Calculated properties

r2SCAN+rVV10 gives tetragonal ThOs2Ge2(116) (I4/mmm, no. 139) a surface energy of 1.87 J m⁻².
r2SCAN+rVV10 predicts that monoclinic NaSbI4(111) (C2/m, no. 12) has a surface energy of 0.20 J m⁻².
DFT-r2SCAN predicts that orthorhombic SrAg4Cd(041) (Cmmm, no. 65) has a surface energy of 0.81 J m⁻².
r2SCAN+rVV10 predicts that orthorhombic Ba2ZnAs2(130) (Ibam, no. 72) has a surface energy of 0.62 J m⁻².
r2SCAN+rVV10 gives tetragonal Mg4Te3Se(201) (P-4m2, no. 115) a surface energy of 0.59 J m⁻².
DFT-r2SCAN predicts that double perovskite LiLa2TaO6(011) has a surface energy of 0.91 J m⁻².
DFT-r2SCAN predicts that rhombohedral HgTl6(21-31) (R-3, no. 148) has a surface energy of 0.31 J m⁻².
DFT-r2SCAN predicts that orthorhombic ThRu2Al10(021) (Cmcm, no. 63) has a surface energy of 1.58 J m⁻².
r2SCAN+rVV10 gives the (101) surface of Ag2MgSiS4 (Pc) a surface energy of 0.60 J m⁻².
DFT-r2SCAN predicts that B20 MnSi(201) (P213, no. 198) has a surface energy of 1.88 J m⁻².
r2SCAN+rVV10 gives tetragonal Cd2SiTe4(112) (I-4, no. 82) a surface energy of 0.52 J m⁻².
r2SCAN+rVV10 predicts that CrB-type YGe(001) has a surface energy of 1.29 J m⁻².